At the rev-vdW-DF2 level, the transition state for H diffusion into Al-terminated NiAl(100) (7 H adatoms per cell (10.6 per nm²), the least tightly bound one between its lowest-energy adsorbed and absorbed (up to 2.15 Å deep) states, the rest staying on the surface) shows a height of H relative to the top atomic plane of the clean surface of -0.08 angstrom, a nearest-neighbor H–Ni distance of 1.57 angstrom, a nearest-neighbor H–Al distance of 1.80 angstrom, a shortest distance from this hydrogen atom to another hydrogen atom of the layer of 2.50 angstrom and a H Bader charge of -0.65 e.